Computed values

Task: estimate the HSE06 result for the YScS3(121) surface in Pnma (outermost layer S, subsurface 2 S, from the bulk band edges).
Answer: electron affinity 3.76 eV

Q: What does HSE06 give for the C4H6ClCuN10(010) surface in P2/c (outermost layer Cl, subsurface a half-occupied layer of H and 2 C, from the bulk band edges)?
A: The electron affinity is 5.33 eV.

Task: estimate the r2SCAN result for the Nd3MnAlS7(10-10) surface in P63 (outermost layer a half-occupied layer of Mn, subsurface 2 S, from the bulk band edges) (remark: 4f levels left out).
Answer: electron affinity 2.99 eV

Task: estimate the HSE06 result for the (100) surface of SmBO3 in P-1 (ending in O over O and Sm, from the bulk band edges) (remark: 4f levels left out).
Answer: electron affinity 0.09 eV

Task: estimate the HSE06 result for the (11-20) surface of BaSnF6 (barium hexafluorostannate) in R-3 (outermost layer F, subsurface F, F and BaSn, from the bulk band edges).
Answer: electron affinity 3.29 eV

Task: estimate the r2SCAN+rVV10 result for the Ge3SeS2(001) surface in P21/m (outermost layer S, subsurface Ge, from the bulk band edges).
Answer: electron affinity 4.43 eV

Q: What does HSE06 give for the (001) surface of LiErO2 in I41/amd (ending in O over LiEr, from the bulk band edges) (remark: 4f levels left out)?
A: The electron affinity is -0.76 eV.

Task: estimate the HSE06 result for the Tl5Se2I(001) surface in I4/mcm (outermost layer a half-occupied layer of I, subsurface 2 Tl, from the bulk band edges).
Answer: electron affinity 3.60 eV